DFT results

According to r2SCAN, Ir2 Mn1 [Cmmm] (under uniaxial strain of +1.2% in the [010] direction) (remark: doubtful: two programs disagree under PBEsol) has a uniaxial normal stress (compression negative) of 3.549 GPa.
At the AM05 level, Cu2 Hg1 S4 Ti1 [I-42m] (remark: without LO-TO splitting) shows an ω_max(Γ) of 412 cm-1.
At the evGW0@PBEsol level, La1 O6 Pb1 Sb1 [P312] (10 GPa) shows a calculated VBM–CBM gap of 4.12 eV.
At the r2SCAN level, Ga3 O14 Si2 Ta1 Zn3 [P321] shows a calculated direct gap Eg,dir of 3.594 eV.